Computed values

When Be2Si2AsP3 (C2) is calculated with r²SCAN, the ρ is 2.92 g/cm3, the energy above the lowest-energy combination of other phases is 4 meV/atom and the crystal binding energy relative to isolated atoms is 4.16 eV atom⁻¹.
We ran DD-RSH-CAM with spin-orbit coupling on ZrSnO4 (Cmmm) and found that its computed band gap Eg is 5.15 eV.
When Ag2BeSnS4 (I-42m) is calculated with HSE06, the computed direct band gap is 1.46 eV and the computed Eg (with SOC) is 1.46 eV.
When orthorhombic Ca3Hf2O7 (Ccce, no. 68) is calculated with r²SCAN, the computed band gap Eg is 4.68 eV.
We ran r²SCAN on cubic GeRa2 (Fm-3m, no. 225) and found that its net magnetic moment μ is 0.00 Bohr magnetons per atom.
When cubic Ag3Li (Pm-3m, no. 221) is calculated with r²SCAN, the volume is 16.5 A^3/atom.
We ran r²SCAN on tetragonal Ge4LuZr5 (P4/m, no. 83) and found that its compression modulus is 120 GPa.
When triclinic AuPt8S8Sn7 (P1, no. 1) is calculated with r²SCAN, the computed band gap Eg is 0.00 eV.
We ran r²SCAN on tetragonal In8Mg4Sr (I4/mmm, no. 139) and found that its net magnetic moment μ is 0.00 Bohr magnetons per atom.
When the (111) surface of triclinic Al2Fe3Mn4 (P-1, no. 2) is calculated with r²SCAN, the surface energy per unit area is 1.87 J/m^2.
We ran r²SCAN on rhombohedral Pt3Sc4Zn (R-3m, no. 166) and found that its net magnetic moment μ is 0.00 Bohr magnetons per atom.
When Sr16Y7AlTa8O48 (I4/m) is calculated with HSE06, the computed band gap Eg is 5.35 eV.
When the (110) surface of cubic AuCu4Gd (F-43m, no. 216) is calculated with r²SCAN, the surface energy per unit area is 1.59 J/m^2.
When SrCdGeS4 (Ama2) is calculated with r²SCAN, the E_form is -1.17 eV atom⁻¹.
We ran LDA on Hf4GaAlC2 (P-6m2) and found that its net magnetic moment μ is 0.00 Bohr magnetons per atom.
When orthorhombic HfPtZn2 (Cmcm, no. 63) is calculated with r²SCAN, the ρ is 12.94 g/cm3, the energy above the lowest-energy combination of other phases is 18 meV/atom, the crystal binding energy relative to isolated atoms is 4.42 eV atom⁻¹ and the density of states at the Fermi level is 0.28 per eV per atom.
We ran a constant relaxation time in r²SCAN with spin-orbit coupling on CaAl2Si2-type As2BaCd2 (P-3m1, no. 164) (temperature: 300, doping: 20) and found that its S (n-type, 10²⁰ cm⁻³, 300 K, constant τ) is -45 μV/K and its constant-relaxation-time thermoelectric power for 10²⁰ holes/cm³ at 300 K is 94 μV/K.
When Ag16In15AsSe16S16 (C2) is calculated with r²SCAN, the net magnetic moment μ is 0.00 Bohr magnetons per atom.
We ran HSE06 on monoclinic Pb7Sn8Te16Zr (C2/m, no. 12) and found that its computed band gap Eg is 0.00 eV.
We ran the study of a defect (r²SCAN, against HSE06's band edges) on an Au atom occupying a Si lattice site (Au_Si) in 4H-silicon carbide and found that its defect formation energy E_f (EF at midgap, most favorable chemical potentials) is 5.94 eV and its E_form (lowest-energy defect site, midgap EF, growth conditions favouring the defect) is 5.94 eV.
When the (100) surface of tetragonal Al2Cd5Te8 (I-4m2, no. 119) is calculated with r²SCAN+rVV10, the surface energy per unit area is 0.38 J/m^2.
We ran r²SCAN+rVV10 on rhombohedral InSeSn (R-3m, no. 166) and found that its shear modulus is 15 GPa and its Young's modulus E is 38 GPa.
We ran r²SCAN on a neutral Ag monovacancy (V_Ag) in tetragonal Ag2AlInSe4 (I-4, no. 82) (Ag-rich) and found that its energy of formation is 0.86 eV.
We ran r²SCAN on CaS3 (P-421m) and found that its ρ is 2.75 g/cm3, its energy above the lowest-energy combination of other phases is 153 meV/atom and its crystal binding energy relative to isolated atoms is 3.81 eV atom⁻¹.